Computed values

## m-HfO2, copper at the hafnium position (CuHf), total spin moment of 2 μB in the -1 charge state and 1 μB in the -2 charge state, with a metastable structure in the -2 charge state
hybrid DFT (HSE06) results
remark: the spin is unsure
ΔQ (-1/-2): 2.04 amu^½ Å
maximum atomic displacement between charge states -1 and -2: 0.16 angstrom